[r2SCAN meta-GGA] polar orthorhombic hafnia (Pca21, #29), interstitial hydrogen next to a titanium atom occupying a hafnium lattice site: binding energy of the complex for (Ti_Hf–H_i)^{••} from Ti_Hf^{•} + H_i^{•} (positive = bound) = 0.15 eV, binding energy of the complex for (Ti_Hf–H_i)^{•} from Ti_Hf^{×} + H_i^{•} (positive = bound) = 0.21 eV, binding energy of the complex for (Ti_Hf–H_i)^{×} from Ti_Hf′ + H_i^{•} (positive = bound) = 0.52 eV, binding energy of the complex for (Ti_Hf–H_i)′′ from Ti_Hf′ + H_i′ (positive = bound) = 0.01 eV, binding energy of the complex for (Ti_Hf–H_i)′′′ from Ti_Hf′′ + H_i′ (positive = bound) = -0.04 eV
[PBE0] wurtzite zinc(II) oxide, sodium atom occupying a zinc lattice site next to an indium atom occupying a zinc lattice site (remark: a level of Na_Zn may be missing): binding energy of the complex for (In_Zn–Na_Zn)^{×} from In_Zn^{•} + Na_Zn′ (positive = bound) = 0.50 eV
[r2SCAN meta-GGA] θ-Al2O3 (C2/m), F on O's site next to a vacancy of O: binding energy of the complex for (F_O–V_O)^{•••} from F_O^{•} + V_O^{••} (positive = bound) = -0.74 eV, binding energy of the complex for (F_O–V_O)^{•} from F_O^{•} + V_O^{×} (positive = bound) = 0.25 eV, binding energy of the complex for (F_O–V_O)^{×} from F_O^{×} + V_O^{×} (positive = bound) = 0.82 eV, binding energy of the complex for (F_O–V_O)′ from F_O′ + V_O^{×} (positive = bound) = 0.78 eV
[r2SCAN meta-GGA] diamond-cubic Ge (Fd-3m), Al on Ge's site next to a vacancy of Ge: binding energy of the complex for (Al_Ge–V_Ge)′′′ from Al_Ge′ + V_Ge′′ (positive = bound) = 0.53 eV
[PBE0] h-boron nitride, nitrogen-site vacancy next to boron on the nitrogen site (remark: B_N–v_N(-2) has rearranged away from the named sites): binding energy of the complex for (B_N–V_N)′′ from B_N′ + V_N′ (positive = bound) = 0.96 eV
[PBE0] α-quartz SiO2 (P3221), vacancy of O next to a vacancy of Si (remark: v_O–v_Si(-2) may not be converged; the host may rearrange around v_Si(-2)): binding energy of the complex for (V_O–V_Si)′′ from V_O^{×} + V_Si′′ (positive = bound) = 5.70 eV
[r2SCAN meta-GGA] hexagonal gallium(III) nitride, oxygen atom occupying a nitrogen lattice site next to an iron atom occupying a gallium lattice site: binding energy of the complex for (Fe_Ga–O_N)^{•} from Fe_Ga^{×} + O_N^{•} (positive = bound) = 0.09 eV, binding energy of the complex for (Fe_Ga–O_N)^{×} from Fe_Ga′ + O_N^{•} (positive = bound) = 0.89 eV
[HSE06 hybrid DFT] HfZrO4 (Pc), Ga on Hf's site next to Si on Hf's site, an ordered alloy (remark: the host may rearrange around Ga_Hf–Si_Hf(+2); the host may rearrange around Ga_Hf(+1)): binding energy of the complex for Fermi level at the host's own trapped hole's level (positive = bound) = 0.42 eV